According to r²SCAN, monoclinic CdAl2GeN4 [No. 7] has a volume of 11.7 Å³/atom.